Computed values

Crystal & Space group & System & Method & Remark & Result \\
\hline
CoPdSi4 & R-3m & (11-20) surface, 3.9 Å film & GAM & - & calculated E_gap 0.00 eV \\
RhAu8(001) & I4/mmm & 8.1 Å film & GGA-PBEsol & - & D(E) averaged from about 0.2 eV below to about 0.2 eV above E_F 0.639 states/eV per atom \\
YScPd2 & Fm-3m & Pd_Y^0 center, 32-atom cell & r²SCAN & - & D(E) averaged from about 0.4 eV below to about 0.4 eV above E_F 0.592 states/eV per atom \\
WAl12 & Im-3 & Si substituting for W, 1 in 4 & GGA-PBEsol & - & D(E) averaged from about 0.4 eV below to about 0.4 eV above E_F 0.332 states/eV per atom \\
Bi5As3Se12 & Pm & - & DFT-LDA & doubtful: it includes the strain energy of another functional's geometry & ΔH_mix relative to Bi2Se3 (Pnma) and As2Se3 (Pnma) 33.67 meV per atom \\
Fe2CoNi3(10-10) & P-3m1 & 8.5 Å film & HSE & doubtful: it includes the strain energy of another functional's geometry & surface energy γ 1.54 J/m² \\
CeCu2Si2 & - & (100) slab, about 8 Å thick, with La for the outermost Ce & PBEsol+SOC & - & WF 3.83 eV \\
TlNbOF4(100) & C2 & 4.6 Å film & GGA-PBEsol & - & average nearest-neighbor distance 2.011 angstrom; film thickness (nucleus to nucleus) 3.733 angstrom; shortest interatomic distance d_min 1.783 angstrom \\
TiNbC2 & P4/mmm & - & r²SCAN & - & cell length a 3.123 angstrom; unit-cell edge length c 4.408 angstrom; theoretical density 6.366 g/cm3; average nearest-neighbor distance 2.204 angstrom; shortest interatomic distance d_min 2.204 angstrom \\
ScHf2Al9 & P4/mmm & Hf_Al^0 center (site 3 of 4), 24-atom cell, from the pure elements & GGA-PBEsol & - & energy of formation 0.59 eV \\
TaNbN & P-3m1 & V_N^0 center (next to 6 Ta), 24-atom cell & r²SCAN & - & average outward displacement of the defect's nearest neighbors -0.009 angstrom; maximum host-atom displacement 0.019 angstrom \\
ScInN2(010) & Pmma & 8.1 Å film & HSE & - & electron affinity (EA) 3.30 eV \\